Calculated properties

r2SCAN+rVV10 predicts that the reaction O(surface) + 1/2 S2(g) → S(surface) + 1/2 O2(g) on clean amorphous InGaZnO$_{4}$ surface after O-to-S exchange at 6.0 sites per nm² (1.16 nm² cell) (remark: not checked against measurements; a rebuilt layer, which a real surface needn't reach; one patch of a glass that a learned potential made) has a ΔE$_{r}$ averaged over coverage from 0 to this value of 0.61 eV.

RPBE//rev-vdW-DF2 predicts that Ru(C6H6)(tmm) adsorbed on Ru(0001) precovered with 12.6 O per nm² (1.59 nm² cell, tmm: trimethylenemethane) (remark: the same calculation in rev-vdW-DF2 missed its lab check on clean surfaces; includes a transfer of charge that depends on the cell, and is probably overstated) has an adsorption energy E$_{ads}$ (negative = bound) of 0.06 eV.

r2SCAN ΔSCF on r2SCAN+rVV10 geometries predicts that a surface Hf atom (bonded to 6 O, and to S of the adsorbate; 3.3 Å below the adsorbate-free surface's top heavy atom) beside intact adsorbed MeSH on amorphous HfO2 with 6.7 OH per nm² (coverage 0.84 per nm²) (remark: its lab check passed, but had no case like this; one small patch, and a learned potential made the glass; less sure for a transition metal in a compound) has a Hf 4f7/2 relative binding energy (substrate line set to zero) of 0.21 eV, an initial-state term of ΔE$_{B}$(Hf 4f7/2) relative to the substrate line of 0.16 eV and a screening component of the substrate-referenced hafnium 4f7/2 binding-energy shift of 0.05 eV.

ωB97X-D3(BJ) gives gaseous SiCl2BrI⁻ (doublet, anion of: bromodichloroiodosilane) a center-to-ligand Si-Cl separation of 2.103 Å, a Si–Br distance of 2.387 Å, a Si–I distance of 2.698 Å, a Br–Si–Cl valence angle of 99 °, a Br–Si–I valence angle of 150 ° and an angle Cl-Si-Cl of 103 °.

rev-vdW-DF2 on r2SCAN+rVV10 geometries gives one CH4 molecule in amorphous Si-O-C network in which 9% of the atoms are C and none are H (model stoichiometry Si$_{42}$C$_{10}$O$_{64}$) (at one cell's bottleneck, in a ring of 9 Si and 9 O atoms, centred 2.44 Å from the nearest atom of the undisturbed glass, closest contact H to O 2.21 Å) (remark: not checked against measurements; the glass is a bond-switching model) a gas permeation barrier, taken as the maximum insertion energy along the easiest path through the glass with respect to the free gas of 0.79 eV and an energy barrier for diffusion along the easiest path through the glass (highest point minus lowest-energy site) of 1.13 eV.

r2SCAN-D4//ωB97X-D3(BJ) gives the gas-phase dissociative electron attachment e⁻ + BCl2(acac) → BCl2⁻ + acac (acac: acetylacetonato) (remark: not checked against measurements) a thermochemical threshold at 0 K of 4.40 eV.

ωB97X-D3(BJ) gives gaseous ZnH⁻ (singlet, anion of: zinc monohydride) a zero-point vibrational energy of 0.061 eV and a vibrational constant ω$_{e}$ of 986 1/cm.

r2SCAN+rVV10 on r2SCAN geometries predicts that an extra Mg atom in fluorosilicate glass (SiOF) with 7% F (charge 0, mean over cells' lowest sites) (remark: not checked against measurements; the glass is a bond-switching model) has a dissolution energy relative to bulk Mg of 0.70 eV and a solution energy with a gas-phase Mg atom as reference of -1.12 eV.